MACE-MPA-0 (machine-learned potential) predicts that Zn2CaBa3N2Sb2 in Pm, no. 6 has a V/N of 27.3 Å³ per atom.